Crystal	Symmetry	Method	Remark	Formation energy per atom [eV per atom]	observed
ScAlO3	I4/mcm	DFT (PBEsol)	-	-3.21	-
ordered Bi2Se1.5Te1.5	Cm	DFT-LDA	-	-0.18	-
ordered MoSe1.5Te0.5	Imm2	r2SCAN+D3(BJ)	-	-0.63	-
K2SbNbO6	P4/mmm	DFT (PBEsol)	-	-2.10	-
GeSiCSn	P3m1	DFT (PBEsol)	-	0.43	-
SnSbBr	P3m1	r2SCAN+D3(BJ)	-	-0.21	-
CaFe2O4	I41/amd	AM05	doubtful: it includes the strain energy of another functional's geometry	-1.62	CaFe2O4 (Pnma): formation enthalpy = -363.37 kcal/mol (298 K)
In6AlSb7	R3	DFT (r2SCAN)	doubtful: it includes the strain energy of another functional's geometry	-0.24	-